Computed values

Co₅Fe₂Ge (space group Pbam), Al_{Ge}, on 1 of 4 sublattice sites by PBEsol (remark: doubtful: it relaxed to a cell whose proportions differ from the given one's by over 8%) -> ΔE_sub -0.23 eV
VTiMnSe₄ (space group P1), Cd_{Ti}, on 1 of 4 sublattice sites by PBEsol -> ΔE_sub 2.91 eV
AlGa₂InP₄ (space group I4̄), Sn_{Al}, on 1 of 5 sublattice sites by r2SCAN+rVV10 -> ΔE_sub 2.51 eV
Ag2GeSiTe4 (space group Fmm2), In substituting for Ge, 1 in 4 by r²SCAN -> ΔE_sub -0.81 eV
tetragonal zircon BiVO4 (space group I41/amd), In substituting for V, 1 in 6 by PBEsol -> ΔE_sub 7.58 eV
V₂Nb₃N₅ (space group P6̄m2), P_{N} (next to 3 Nb and 3 V), on 1 of 20 sublattice sites by PBEsol -> ΔE_sub 2.83 eV
YLa₂Sb₂ (space group P4/mbm), Ga_{Sb}, on 1 of 16 sublattice sites by PBEsol -> ΔE_sub 1.25 eV
Y₂Sb (space group I4/mmm), Ge_{Sb}, on 1 of 10 sublattice sites by r2SCAN+D3(BJ)-ATM+SOC (remark: doubtful: it includes the strain energy of another functional's geometry) -> ΔE_sub 0.68 eV
Al₂NiNb (space group P4/mmm), Si_{Al}, on 1 of 16 sublattice sites by HSE06 -> ΔE_sub 0.20 eV
TcK₂F₆ (space group P3̄), Na_{K}, on 1 of 6 sublattice sites by r²SCAN -> ΔE_sub 0.71 eV
FeMoV₂ (space group P4/mmm), Co_{Fe}, on 1 of 8 sublattice sites by PBEsol -> ΔE_sub 0.17 eV
Be₂Si₂P₃As (space group C2), Sn_{Si}, on 1 of 16 sublattice sites by HSE06 -> ΔE_sub 0.81 eV